DFT results

Formula	Space group	System	Theory	Remark	Result
MgNiAl<sub>2</sub>	Cmcm	-	DFT (PBEsol)	without LO-TO splitting	top zone-centre optical mode 341 cm⁻¹
AuCu<sub>6</sub>Zn	P4/mmm	-	DFT (r2SCAN)	-	basal-plane ρ<sub>e</sub>-ph at 300 K 3.722 uOhm cm; phonon-limited electrical resistivity ρ<sub>c</sub> at 300 K 3.314 uOhm cm; dimensionless electron–phonon coupling λ<sub>el</sub>-ph 0.185; conduction-electron mean free path at 300 K 24.80 nm
HfMn<sub>3</sub>P<sub>2</sub>	I4mm	-	hybrid DFT (HSE06)	doubtful	bulk modulus 109 GPa
Ba<sub>2</sub>Ag<sub>2</sub>SeTeF<sub>2</sub>	P4mm	(100) biaxial strain, ε = +1.5%	hybrid DFT (HSE06)	-	c 9.817 Å; mass density 6.244 g/cm^3; mean distance to the closest neighbouring atom 2.744 Å; shortest Ba–neighbor distance in the first coordination shell 2.643 Å; longest Ba–X distance (X = first-shell neighbor) 2.715 Å; strain along the (100) plane normal -0.979 %
ZrN	P-62m	on the lattice of ZrO	LAK	-	average DOS within approximately ±0.2 eV of the Fermi level 0.430 states/eV per atom
SrMgSF<sub>2</sub>	P4mm	-	DFT (PBEsol)	doubtful	harmonic average of the effective mass of holes over crystal directions 0.814 m₀
Ba<sub>2</sub>Bi<sub>2</sub>O<sub>2</sub>S<sub>3</sub>	C2/m	-	hybrid DFT (HSE06)	-	calculated bandgap energy 2.26 eV
WMoPtAl	F-43m	on the lattice of WMoNiAl	DFT (LDA)	-	average DOS within approximately ±0.2 eV of the Fermi level 0.718 states/eV per atom; mean Fermi speed 3.410 10⁵ m/s
SrHgSi	P6<sub>3</sub>/mmc	-	PET-OMat-S (machine-learned potential)	-	stiffness matrix element C44 24.93 GPa; VRH Poisson's ratio 0.252; isotropic aggregate V<sub>P</sub> 3.352 km/s; aggregate shear-wave velocity V<sub>S</sub> 1.931 km/s; θ<sub>D</sub> from the mean sound velocity 213.3 K
ZrCoNiSi<sub>2</sub>	I-4m2	-	PET-OMat-S (machine-learned potential)	-	stiffness matrix element C44 94.45 GPa; VRH Poisson's ratio 0.295; isotropic aggregate V<sub>P</sub> 6.501 km/s; aggregate shear-wave velocity V<sub>S</sub> 3.505 km/s; θ<sub>D</sub> from the mean sound velocity 487.4 K
Mg<sub>3</sub>P<sub>2</sub>	P-3m1	-	DFT (r2SCAN)	-	stiffness matrix element C13 31.13 GPa; stiffness matrix element C33 112.5 GPa; stiffness matrix element C44 32.64 GPa; VRH Poisson's ratio 0.302; isotropic aggregate V<sub>P</sub> 6.802 km/s; aggregate shear-wave velocity V<sub>S</sub> 3.626 km/s
Sn4Se5S	P2/m	-	r2SCAN+D3(BJ)	-	mass density 5.872 g/cm^3; mean distance to the closest neighbouring atom 2.754 Å; length of lattice vector a 6.886 Å; lattice constant b 3.966 Å; c 9.605 Å; lattice parameter β (conventional cell) 103.5 degrees
TaVCu<sub>6</sub>Zn<sub>4</sub>	I4/mmm	at p = 5 GPa	r2SCAN+SOC	-	average volume per atom 12.4 Å³ per atom
MgScAu2	Fm-3m	-	DFT (PBEsol)	-	conduction-electron mean free path at 300 K 7.534 nm
YLaAl2Si2	P-3m1	on the lattice of CaLaAl2Si2	DFT (r2SCAN)	doubtful	Drude plasma frequency for light polarized in the basal plane 3.208 eV
Hf<sub>2</sub>Ir<sub>2</sub>BiSb	P-4m2	-	DFT (PBEsol)	-	HfIrSb–HfIrBi mixing energy (F-43m endmembers as reference) 3.126 meV atom⁻¹
Ta<sub>3</sub>MoO<sub>6</sub>	R3	-	DFT (PBEsol)	-	average volume per atom 11.1 Å³ per atom
ordered Mg<sub>0.4</sub>Cd<sub>0.6</sub>S<sub>0.8</sub>Se<sub>0.2</sub>	R3m	(10-10) biaxial strain, ε = +0.75%	DSH	-	calculated lowest direct bandgap 2.659 eV
Al<sub>2</sub>BAs<sub>2</sub>Sb	Imm2	-	HISS+SOC	-	calculated lowest direct bandgap 2.358 eV
Y<sub>3</sub>GaAl<sub>2</sub>N<sub>6</sub>	P3m1	-	M06-SX	-	electron band mass 0.26 m₀
Al<sub>2</sub>B<sub>6</sub>N<sub>5</sub>P<sub>3</sub>	P3m1	(0001) biaxial strain, ε = -4.5%	DFT (PBEsol)	-	energy relative to the unstrained structure 57.88 meV atom⁻¹; avg. in-plane stress (+ = tension) -21.95 GPa
KLiHgSe2	I-4m2	-	hybrid DFT (HSE06)	-	calculated bandgap energy 1.46 eV
Ti<sub>3</sub>Pt<sub>3</sub>Ge<sub>2</sub>Pb	I-4m2	-	hybrid DFT (HSE06)	-	calculated lowest direct bandgap 1.456 eV
AlBr<sub>2</sub>I	Cmcm	-	DFT (r2SCAN)	-	heat of formation -0.97 eV/atom